When Zr<sub>3</sub>NbC<sub>2</sub>N<sub>2</sub> [#166] is calculated with DFT-r2SCAN, the shear modulus G is 180 GPa, the elastic modulus (E) is 440 GPa, the Poisson coefficient is 0.22, the crystallographic density D<sub>x</sub> is 7.18 g/cm³, the inverse volume compressibility is 263 GPa and the Ranganathan–Ostoja-Starzewski anisotropy index is 0.13.